## SrCa2O3 in #164
r2SCAN meta-GGA results
rms displacement along one axis at 0 K (Sr): 0.037 Å
rms displacement along one axis at 0 K (Ca): 0.045 Å
rms displacement along one axis at 0 K (O): 0.059 Å

## Rb2PtTe2 in #71
r2SCAN+SOC results
remark: The undoped crystal's own electrons and holes change the coefficient by 10 μV/K or more up to 10¹⁹ per cm³ at 900 K, and the second set's often at heavier doping and lower temperature too. Those values hang on the gap, and on giving electrons and holes the same relaxation time. r2SCAN usually makes a gap too narrow. HSE06 gives these bands a gap of 1.57 eV
undoped conductivity over relaxation time (600 K): 0.00053 ×10¹⁸ per Ω m s
undoped conductivity over relaxation time (900 K): 0.033 ×10¹⁸ per Ω m s

## Hg2CdS3 in Cmc21, at 300 K
r2SCAN+rVV10 results
lattice thermal conductivity (a): 0.51 W/(m K)
lattice thermal conductivity (b): 0.50 W/(m K)
lattice thermal conductivity (c): 0.67 W/(m K)

## BaNiF4 in #36, at 300 K
r2SCAN+U results
lattice thermal conductivity: 1.5 W/(m K)
isotopically pure lattice thermal conductivity: 1.5 W/(m K)
lattice thermal conductivity in 100 nm grains: 1.2 W/(m K)
lattice thermal diffusivity: 0.61 mm²/s
isochoric heat capacity: 2.51 MJ/(m³ K)
heat capacity weighted anharmonic linewidth percent of frequency: 6.8